{"formula": "CdSbP", "sg": "C2", "case": "(100) surface, 6.6 Å film", "xc": "HSE06", "surface energy σ [J m-2]": 0.60}